Computed values

water-solvated [Hf(C₆H₄NO₂)(OH)₃(H₂O)₂] complex, capped octahedral, singlet, ligand bound by 1 carboxyl O and 1 ring N; ligand, in any protonation state: picolinate; B3LYP-D4/C-PCM with no outer waters; bond length from Hf to the ligand's carboxyl O 2.205 Å; bond length from Hf to the ligand's ring N 2.422 Å; shortest bond length from Hf to hydroxide 2.036 Å; longest bond length from Hf to hydroxide 2.045 Å; shortest bond length from Hf to water 2.356 Å; longest bond length from Hf to water 2.368 Å